Calculated properties

| crystal | case | theory | average B–O bond length [Å] | mean B-B bond length [Å] | min. intermol. O-H dist. [Å] | min. intermol. B-H dist. [Å] | closest intermolecular H···H contact [Å] |
|---|---|---|---|---|---|---|---|
| solid C12H24B2O4 (SMILES CC1(C)OB(B2OC(C)(C)C(C)(C)O2)OC1(C)C) | molecular solid with P21/c symmetry, 2-formula-unit primitive cell, idealized ordered version of a disordered crystal | rev-vdW-DF2 | 1.377 | 1.702 | 2.44 | 2.94 | 2.27 |